{"compound": "Sn3Se2S", "space_group": "Pnma, No. 62", "method": "r²SCAN+rVV10", "calculated min. direct gap [eV]": 0.97}